DFT results

formula	space group	case	method	remark	result
asymmetric 45° grain boundary (11 -2 -9 -8)/(-3 10 -7 -12) in hcp Ru	-	-	RPBE	not checked against measurements	grain boundary energy 2.01 J/m²
amorphous phase of In-Ga-Zn-O with 1:3:2 cation stoichiometry	-	O atom (bonded to 2 In, 1 Ga and 1 Zn; 3.91 Å from the defect) at an O vacancy (charge +2; the missing O was bonded to 1 In and 2 Ga; nearest metals Ga at 2.2 Å, In at 2.6 Å, Ga at 3.0 Å, Zn at 3.4 Å and In at 3.5 Å)	HSE06 on r2SCAN geometries	such values missed their lab check; a learned potential made the glass; includes a lasting rearrangement of the glass	quadrupole coupling C_Q of ¹⁷O -2.82 MHz
a-InGaZnO4 (cooling rate 270 K/ps)	-	Ga atom (bonded to 4 O; 3.44 Å from the defect) at interstitial H (charge +1; as a hydroxyl; nearest metals Ga at 2.3 Å, Zn at 2.5 Å, Zn at 2.6 Å, Ga at 2.6 Å and Zn at 2.8 Å)	LAK on r2SCAN geometries	such values missed their lab check; a learned potential made the glass; includes a lasting rearrangement of the glass	quadrupole coupling C_Q of ⁷¹Ga 10.5 MHz
fluorinated β-Ga2O3(010), θ(F) = 11.6 nm⁻²	-	reaction Ga(CO)* + CO(g) → Ga(CO)2* at a top Ga atom (originally bonded to 3 F and 2 O), cell area 1.37 nm²	RPBE//r2SCAN+rVV10	not checked against measurements; a state may be metastable; the surface is metastable, as it has a lower form	reaction energy of the ligand's uptake 0.86 eV
beta1-NiZn	P4/mmm	-	optB88-vdW//rev-vdW-DF2	not checked against measurements	harmonic free energy of formation at 200 °C -0.238 eV/atom; harmonic free energy of formation at 300 °C -0.234 eV/atom; harmonic free energy of formation at 400 °C -0.230 eV/atom
P-O cleavage in PO(OH)2-OPO(OH)2 (cluster model of PSG, etchant: HF2⁻, solvent: water)	-	3 added explicit waters, c(etchant) = 1 mol/L, along the associative path	ωB97M-V/SMD//B3LYP-D4	this method missed its lab check	electronic energy of the reactant complex relative to the separated reactants -116.6 kJ/mol; electronic energy of the first transition state relative to the separated reactants (P-F forms and H transfer) -38.0 kJ/mol; electronic energy of the first intermediate relative to the separated reactants (adduct) -69.7 kJ/mol; electronic energy of the second transition state relative to the separated reactants (H transfer) -69.1 kJ/mol; electronic energy of the second intermediate relative to the separated reactants (adduct) -88.7 kJ/mol; electronic energy of the third transition state relative to the separated reactants (P-O breaks and 3 H transfers) -62.4 kJ/mol
2H-AlN	-	C at the Al position (C_{Al}), charge +2, spin 1/2, about Cs symmetry, nucleus: Al with 4 N at 1.86 to 1.88 Å, 1.88 Å from the atom with the most spin, mean of 2 alike	DD-PBE0 on HSE06 geometries	-	quadrupole coupling eQVzz/h of ²⁷Al -3.68 MHz; net spin on the atom (in its Voronoi cell) 0.001 electrons
aqueous-phase conversion of [Zr(OH)4(H2O)2] to [ZrBr(OH)3(H2O)2] with uptake of Br⁻ and H⁺ and release of H2O	-	-	DLPNO-CCSD(T)/CBS//B3LYP-D4 plus ωB97M-V/SMD solvation with no outer waters and a literature proton hydration energy	not checked against measurements, and ωB97M-V/SMD's mean absolute error on binding constants is 8.1 log units	log10 of the equilibrium constant at 25 °C 9.0
cubic zinc-blende GaN with 33.3% of the cations substituted by Y	-	stress-free, Ga32Y16N48 SQS supercell, one configuration	r2SCAN+rVV10	not checked against measurements	lattice constant a 4.736 Å
gas-phase reaction MoOF4 + Si(OOH)(OSiH3)3 → MoO(OOSi(OSiH3)3)F3 + HF	-	second reactant: a molecular model of a hydroperoxide; surface modeled: silica	r2SCAN-D4//ωB97X-D3(BJ)	not checked against measurements; the new group bends back onto the metal, which a surface may not allow	reaction enthalpy at 298 K 3.0 kJ/mol
aqueous [CeF(OH)(H2O)6]²⁺	-	square antiprismatic, singlet	B3LYP-D4/C-PCM with no outer waters	-	bond length from Ce to F 2.093 Å; bond length from Ce to hydroxide 2.079 Å; shortest bond length from Ce to water 2.507 Å; longest bond length from Ce to water 2.581 Å
V_In + 2 H near the a-Al2O3/a-In3GaZn2O8 interface	-	in the amorphous In3GaZn2O8, 2.3 Å away from interface 1	HISS	one site in one model; shallow levels aren't counted	stable charge with the Fermi level at the VBM of amorphous In3GaZn2O8 2 e; stable charge with the Fermi level at the CBM of amorphous In3GaZn2O8 -1 e